According to r²SCAN, RuNiZn2 [P4/mmm] has an energy of formation of -0.06 eV per atom.
According to r²SCAN, rhombohedral Al3 Co1 Ti2 [R-3m] (at 4 GPa) has a change in volume of -2.617 %.